Simulation summary

When the elementary step CH<sub>3</sub>CH<sub>2</sub>OH* → CH<sub>2</sub>CH<sub>2</sub>OH* + H* on the Ir(111) surface precovered by 2.5 Me-amd nm⁻² (1.61 nm² cell, Me-amd: N,N'-dimethylacetamidinate) is calculated with rev-vdW-DF2, the C-H distance in the transition state (breaking bond) is 1.48 Å, the magnitude of the transition state's imaginary frequency (rigid slab) is 813 cm-1, the net Bader charge on the adsorbate in the transition state is -0.08 e and the zero-point correction to the forward barrier is -0.16 eV.
We ran r2SCAN on HSE06 geometries on a defect pair of lanthanum substituting for hafnium and niobium substituting for hafnium (LaHf–NbHf) in monoclinic HfO<sub>2</sub> (charge +2, spin 1, about C1 symmetry, nucleus: O with 3 Hf at 2.13 to 2.29 Å and 1 O at 2.36 Å, with the most spin) (remark: in a test radical the isotropic part was over 25% off the all-electron value) and found that its isotropic ¹⁷O hyperfine coupling a is -40.8 MHz and its axial ¹⁷O hyperfine coupling b (A∥ = a + 2b) is -51.5 MHz.
We ran PBE0-D3(BJ)/SMD//B3LYP-D4 on the aqueous cleavage of the Ti-N bond of Ti(OOH)(OH)2-NHTi(OH)3 (a cluster model of titanium nitride in peroxide) by water (hydrolytic cleavage in neat water with 3 additional explicit waters) (remark: this method missed its lab check; includes the metal's uptake of water; the metal may hold too few waters; forms with a further bridge, which can be much lower, were left out) and found that its Gibbs energy of the reactant complex relative to the separated reactants (25 °C) is 0.7 kJ/mol and its Gibbs energy of the transition state relative to the separated reactants (Ti-N breaks and H transfer, 25 °C) is 16.4 kJ/mol.
When the protonolysis reaction W(CH<sub>3</sub>)<sub>5</sub>F(g) + HF(g) → W(CH<sub>3</sub>)<sub>4</sub>F<sub>2</sub>(g) + CH<sub>4</sub>(g) is calculated with transition-state theory with Eckart tunneling on ωB97M-V//ωB97X-D3(BJ) (remark: this method missed its lab check on rates), the log10 of the rate constant in cm³ molecule⁻¹ s⁻¹ (100 °C, high-pressure limit) is -17.1, the log10 of the rate constant in cm³ molecule⁻¹ s⁻¹ (200 °C, high-pressure limit) is -16.5, the log10 of the rate constant in cm³ molecule⁻¹ s⁻¹ (300 °C, high-pressure limit) is -16.1 and the log10 of the rate constant in cm³ molecule⁻¹ s⁻¹ (400 °C, high-pressure limit) is -15.8.
We ran CCSD(T)//ωB97X-D3(BJ) on the gas-phase ligand-exchange reaction NbH<sub>2</sub>Cl<sub>3</sub> + SiH<sub>4</sub> → NbH<sub>3</sub>Cl<sub>2</sub> + SiH<sub>3</sub>Cl (remark: not checked against measurements; a lower saddle may exist; its basis overbinds saddles with such heavy atoms, so the barrier is probably too low) and found that its activation enthalpy at 298 K (from separated reactants, singlet path) is 74.2 kJ/mol.
When a V_N–2H complex near the interface of Si<sub>3</sub>N<sub>4</sub> on the polar GaN faces (6.0 Å into the GaN from its (000-1) nitrogen-face interface with Si<sub>3</sub>N<sub>4</sub> (interface 2)) is calculated with r2SCAN meta-GGA (remark: one site in one model; its depth differs with its charge; this method missed its lab check), the Ga-H bond length (charge state +3) is 1.842 Å, the harmonic Ga-H stretch wavenumber (charge state +3) is 980 cm-1, the harmonic Ga-D stretch wavenumber (charge state +3) is 698 cm-1 and the anharmonic Ga-D stretch wavenumber (charge state +3) is 686 cm-1.
We ran r2SCAN meta-GGA on Cu-site Si in amorphous Cu<sub>50</sub>Zr<sub>50</sub> (sample mean, one value per site) (remark: not checked against measurements; a learned potential made the glass) and found that its substitution energy (against bulk Si and bulk Cu) is -1.42 eV.
When the reaction In* + 3 F* + 2 THF(g) → In vacancy + InF3(THF)2(g) at a top In atom (originally bonded to 3 O and 3 F) on fluorinated (111) surface of cubic bixbyite In<sub>2</sub>O<sub>3</sub>, 3.4 F atoms/nm² (1.78 nm² surface cell) is calculated with ωB97M-V//r2SCAN+rVV10 (remark: not checked against measurements), the overall reaction energy per atom removed is 4.30 eV.
We ran transition-state theory on r2SCAN+rVV10 on the reaction Al-O + HF → Al-F + H-O of one molecule with one Al-O bond in MgAl<sub>2</sub>O<sub>4</sub> (amorphous) (for one 1.84 Å Al–O bond chosen for a low-energy transition state, attacked Al bonded to 5 O, leaving O bonded to 2 Al and 1 Mg at 94° and 141° to that bond) (remark: not checked against measurements; a learned potential made the glass; the attacked bond doesn't fully break; no tunnelling or back reaction) and found that its log10 of the prefactor in s⁻¹ (including the zero-point term, 25 °C) is 13.2, its log10 of the prefactor in s⁻¹ (including the zero-point term, 400 °C) is 13.2 and its log10 of the prefactor in s⁻¹ (including the zero-point term, 900 °C) is 13.2.
When a defect pair of calcium substituting for gallium and fluorine in an interstitial position (Ca<sub>Ga</sub>–F<sub>i</sub>) in GaN (charge -2, Cs symmetry, local vibrational mode: the 7th highest of 8 found about its light atoms, in a phonon gap) is calculated with r2SCAN meta-GGA (remark: its lab check passed, but had no case like this; further local modes may be missing), the harmonic wavenumber is 387 cm-1.
When an O atom (bonded to 2 In and 2 Ga; 3.35 Å from the defect) at an O vacancy holding one H (charge +1; as H on metal; the missing O was bonded to 4 In; nearest metals In at 2.2 Å, In at 2.2 Å, In at 2.4 Å, In at 2.6 Å and In at 3.6 Å) in non-crystalline In-Ga oxide of metal composition In:Ga = 2:1 is calculated with r2SCAN meta-GGA (remark: such values missed their lab check; a learned potential made the glass; the sign means little, as η is near 1), the quadrupole coupling C_Q of ¹⁷O is 3.03 MHz and the field-gradient asymmetry η is 0.96.
When interstitial H at the P core of the 30° Shockley partial in InP (F-43m) (Burgers vector 1/6⟨112⟩, line along ⟨110⟩, glide plane (111), core structure: glide set, with its core atoms paired along the line, one defect per 16.7 Å of line) is calculated with r2SCAN meta-GGA, the distance from H to its nearest atom (in the bulk, charge +1) is 1.42 Å and the Löwdin charge of H (in the bulk, charge +1) is -0.02 e.
When the aqueous cleavage of the Si-N bond of Si(OH)3-NHSi(CH3)3 (a cluster model of SiCN) by HF with H3O⁺ (3 further explicit waters, etchant at 1 mol/L, its parts already together, associative path) is calculated with LC-ωPBE-D3(BJ)/SMD//B3LYP-D4 (remark: this method missed its lab check; the change with temperature is unreliable; ωB97M-V's Si-N barriers are far below those from measured etch rates), the log10 of the Eyring rate per bond in s⁻¹ (80 °C, 1 mol/L of preassociated etchant) is 6.9.
When a Zn atom (bonded to 4 O; 2.37 Å from the defect) at interstitial H (charge -1; as a hydroxyl; nearest metals Zn at 2.4 Å, In at 2.5 Å, Zn at 2.6 Å, In at 2.7 Å and Zn at 2.7 Å) in non-crystalline In-Zn oxide of metal composition In:Zn = 1:2 is calculated with r2SCAN meta-GGA (remark: not checked against measurements; a learned potential made the glass; it may ionize in a larger cell; metals trap two of the electrons, and in HSE06 such forms are almost never as stable as charge +1; without the cell's charged background, about 0.2 eV higher per unit of positive charge; with the core hole its sign may differ), the initial-state Zn 1s binding-energy shift (relative to its element's mean in the defect-free film) is 0.05 eV and the initial-state Zn 1s binding-energy shift (relative to the same atom without the defect) is -0.03 eV.
When the etch step (*Ge)(*GeH)Ge(OH)2 + H2O(g) + H2O(g) → (*Ge)Ge(OH)3 + *GeH2 + H2O(g) (H2O breaking the Ge-Ge chain bond, with a second H2O as the proton's relay; once the site has reacted with 1 H2O) on H-terminated Ge(110) (one H per surface Ge atom) (1.36 nm² surface cell) is calculated with r2SCAN+rVV10 (remark: the saddle covers only a later part of the step), the change in the cell's outward dipole (at the transition state, from the surface before the step) is 0.17 e Å.
We ran DD-PBE0 on HSE06 geometries on a defect pair of aluminum substituting for hafnium and gallium substituting for hafnium (AlHf–GaHf) in HfZrO<sub>4</sub> (#7) (polar orthorhombic phase, Hf and Zr in alternate (001) planes, charge -1, spin 1/2, about C1 symmetry, nucleus: O with 1 Al at 2.04 Å, 1 Hf at 2.05 Å, 1 Zr at 2.18 Å and 1 O at 2.23 Å, 2.23 Å from the atom with the most spin) (remark: this charge is never the stable one) and found that its isotropic ¹⁷O hyperfine coupling a is -63.4 MHz, its axial ¹⁷O hyperfine coupling b (A∥ = a + 2b) is -41.9 MHz, its quadrupole coupling eQVzz/h of ¹⁷O is -2.98 MHz and its net spin on the atom (in its Voronoi cell) is 0.253 electrons.